## a shorted capacitor of wurtzite Al0.86B0.14N (0001) between N-ended WN(0001) electrodes, 8 cation planes thick, ordered alloy with zigzag chains of the rarer cation, NiAs-type WN strained to fit the film, abrupt single-domain model, at the interface that the polarization points toward
r2SCAN+rVV10 results
remark: not checked against measurements; the electrode is strained by up to 5.5%; an electrode reconstructed
distance from the film's outermost cations to the electrode's first plane: 1.82 Å
buckling of the electrode's first plane: 0.11 Å
Bader charge of the nearer half of the electrode: -7.94 e/nm²
mean Bader charge of the film's outermost N: -2.31 e
greatest height of the film's N beyond its outermost cations: -0.54 Å

## a shorted capacitor of polar (Pca21) Hf0.5Zr0.5O2 (111) between Ru(0001) electrodes, 6 cation planes thick, ordered alloy, hcp Ru strained to fit the film, abrupt single-domain model, polarization counted from cubic fluorite, with Mo in place of all the outermost cations and 1 O added for each outermost cation at its top interface, polarized toward the top interface, at the interface that the polarization points toward
r2SCAN+rVV10 results
remark: not checked against measurements; the film became distorted at an interface; the film reconstructed here
distance from the film's outermost cations to the electrode's first plane: 3.21 Å
buckling of the electrode's first plane: 0.10 Å
Bader charge of the nearer half of the electrode: 4.18 e/nm²
mean Bader charge of the film's outermost O: -0.91 e
greatest height of the film's O beyond its outermost cations: 1.35 Å

## short-circuited Ru(0001)/ZrO₂(100)/Ru(0001) capacitor with a tetragonal (P42/nmc) film, 8 cation planes thick, clamped to the polar phase's lattice, pseudocubic indices, fourfold axis in the plane along the polar phase's long axis, hcp Ru strained to fit the film, abrupt single-domain model, at the wider of its two interfaces
r2SCAN+rVV10 results
remark: not checked against measurements; the electrode is strained by up to 5.5%; the film's middle turned polar; the film reconstructed here
distance from the film's outermost cations to the electrode's first plane: 2.95 Å
buckling of the electrode's first plane: 0.24 Å
Bader charge of the nearer half of the electrode: 0.52 e/nm²
mean Bader charge of the film's outermost O: -1.21 e
greatest height of the film's O beyond its outermost cations: 1.11 Å

## a shorted capacitor of wurtzite Zn0.67Mg0.33O (0001) between N-ended WN(0001) electrodes, 8 cation planes thick, ordered alloy with zigzag chains of the rarer cation, NiAs-type WN strained to fit the film, abrupt single-domain model, at the interface that the polarization points toward
r2SCAN+rVV10 results
remark: not checked against measurements; an electrode reconstructed
distance from the film's outermost cations to the electrode's first plane: 1.93 Å
buckling of the electrode's first plane: 0.05 Å
Bader charge of the nearer half of the electrode: -4.28 e/nm²
mean Bader charge of the film's outermost O: -1.37 e
greatest height of the film's O beyond its outermost cations: -0.62 Å

## TiN/o-Hf₀.₅Zr₀.₅O₂/TiN stack in short circuit ((001)-oriented Pca2_1 film, Ti-terminated (111) electrodes), 8 cation planes thick, ordered alloy, rock-salt TiN strained to fit the film, abrupt single-domain model, polarization counted from cubic fluorite, with 1/2 O added and 1/2 H added for each outermost cation at its top interface, polarized away from the top interface, at the interface that the polarization points toward
r2SCAN+rVV10 results
remark: not checked against measurements; the film became distorted at an interface; the film reconstructed here
distance from the film's outermost cations to the electrode's first plane: 2.63 Å
buckling of the electrode's first plane: 0.17 Å
Bader charge of the nearer half of the electrode: 5.89 e/nm²
mean Bader charge of the film's outermost O: -1.41 e
greatest height of the film's O beyond its outermost cations: 1.54 Å

## MFM capacitor at 0 V (ferroelectric: tetragonal P4mm PbTiO₃ (001), both electrodes: Fe (001)), 17 cation planes thick, ending in TiO2, bcc Fe strained to fit the film, abrupt single-domain model, at the interface that the polarization points toward
r2SCAN+rVV10 results
remark: not checked against measurements
distance from the film's outermost cations to the electrode's first plane: 1.83 Å
buckling of the electrode's first plane: 0.00 Å
Bader charge of the nearer half of the electrode: 1.57 e/nm²
mean magnetic moment in the electrode's first plane: 2.88 μB
mean Bader charge of the film's outermost O: -1.26 e
greatest height of the film's O beyond its outermost cations: -0.16 Å

## short-circuited W(110)/Hf₀.₅Zr₀.₅O₂(001)/W(110) capacitor with a polar Pca2_1 film, 8 cation planes thick, ordered alloy, bcc W strained to fit the film, abrupt single-domain model, polarization counted from cubic fluorite, with Sr in place of all the outermost cations and 1 O removed for each outermost cation at its top interface, polarized toward the top interface, at the interface that the polarization points toward
r2SCAN+rVV10 results
remark: not checked against measurements; the film became distorted at an interface; the film reconstructed here
distance from the film's outermost cations to the electrode's first plane: 3.26 Å
buckling of the electrode's first plane: 0.06 Å
Bader charge of the nearer half of the electrode: -2.91 e/nm²

## short-circuited W(110)/ZrO₂(001)/W(110) capacitor with a polar Pca2_1 film, 8 cation planes thick, bcc W strained to fit the film, abrupt single-domain model, polarization counted from cubic fluorite, with 1/2 O added for each outermost cation at its top interface, polarized toward the top interface, at the interface that the polarization points away from
r2SCAN+rVV10 results
remark: not checked against measurements
distance from the film's outermost cations to the electrode's first plane: 2.78 Å
buckling of the electrode's first plane: 0.24 Å
Bader charge of the nearer half of the electrode: 3.01 e/nm²
mean Bader charge of the film's outermost O: -1.26 e
greatest height of the film's O beyond its outermost cations: 1.39 Å

## a shorted capacitor of wurtzite Al0.86Sc0.14N (0001) between Al(111) electrodes, 8 cation planes thick, ordered alloy with zigzag chains of the rarer cation, fcc Al strained to fit the film, abrupt single-domain model, at the interface that the polarization points toward
r2SCAN+rVV10 results
remark: not checked against measurements; an electrode reconstructed
distance from the film's outermost cations to the electrode's first plane: 2.64 Å
buckling of the electrode's first plane: 0.11 Å
Bader charge of the nearer half of the electrode: -3.19 e/nm²
mean Bader charge of the film's outermost N: -2.33 e
greatest height of the film's N beyond its outermost cations: -0.55 Å

## a shorted capacitor of polar (Pca21) Hf0.5Zr0.5O2 (001) between Mo(110) electrodes, 8 cation planes thick, ordered alloy, bcc Mo strained to fit the film, abrupt single-domain model, polarization counted from cubic fluorite, with Zr in place of all the outermost cations at its top interface, polarized away from the top interface, at the interface that the polarization points away from
r2SCAN+rVV10 results
remark: not checked against measurements
distance from the film's outermost cations to the electrode's first plane: 2.77 Å
buckling of the electrode's first plane: 0.30 Å
Bader charge of the nearer half of the electrode: 2.83 e/nm²
mean Bader charge of the film's outermost O: -1.25 e
greatest height of the film's O beyond its outermost cations: 1.37 Å

## (001)-oriented tetragonal P4mm BaTiO₃ sandwiched between SrO-terminated SrRuO₃(001) (bottom) and Ir(001) (top), with the electrodes shorted, 17 cation planes thick, ending in TiO2, cubic perovskite SrRuO3 and fcc Ir strained to fit the film, abrupt single-domain model, polarized away from the top interface, at the interface that the polarization points away from
r2SCAN+rVV10 results
remark: not checked against measurements
distance from the film's outermost cations to the electrode's first plane: 2.08 Å
buckling of the electrode's first plane: 0.01 Å
Bader charge of the nearer half of the electrode: 0.90 e/nm²
mean Bader charge of the film's outermost O: -1.14 e
greatest height of the film's O beyond its outermost cations: 0.04 Å

## wurtzite Al₀.₆₇Sc₀.₃₃N(0001) thin-film capacitor with its top and bottom Mo(110) electrodes shorted together, 8 cation planes thick, ordered alloy with zigzag chains of the rarer cation, bcc Mo strained to fit the film, abrupt single-domain model, with Nb in place of the metal of the electrode's first plane at its top interface, polarized away from the top interface, at the interface that the polarization points toward
r2SCAN+rVV10 results
remark: not checked against measurements
distance from the film's outermost cations to the electrode's first plane: 2.58 Å
buckling of the electrode's first plane: 0.37 Å
Bader charge of the nearer half of the electrode: -3.26 e/nm²
mean Bader charge of the film's outermost N: -2.21 e
greatest height of the film's N beyond its outermost cations: -0.36 Å